Within r2SCAN+U, CoFe2O24P6V3 (P1) is found to have an elastic shear modulus of 43.3 GPa, an elastic modulus (E) of 118 GPa, a ν of 0.36, a density ρ of 3.44 g/cm3, a bulk modulus −V(∂P/∂V) of 137 GPa and a Ranganathan–Ostoja-Starzewski anisotropy index of 1.1.